With LDA, we obtain for LaAlTe2 (Pm) (-2.4% uniaxial strain along [001]) a lowest zone-center optical phonon frequency (negative if imaginary) of 77.19 1/cm.